Simulation summary

interstitial H near the interface of amorphous Al2O3 on monolayer WSe2, 0.4 Å into the monolayer WSe2 from interface 2, bonded to 1 O at charge +1, bonded to 2 Al at charge -1
functional: r²SCAN+rVV10
remark: one site in one model; shallow levels aren't counted; its depth differs with its charge
energetically favoured charge state with the Fermi level at the valence-band maximum of single-layer WSe$_{2}$: 1 e
ground-state defect charge q with ε$_{F}$ at the monolayer WSe$_{2}$ conduction-band minimum: -1 e